Calculated properties

| compound | space group | method | frequency of the lowest Γ-point optical mode (negative values denote imaginary frequencies) [cm^-1] |
|---|---|---|---|
| ZrRuPtSi2 | I-4m2 | PBE | 103.5 |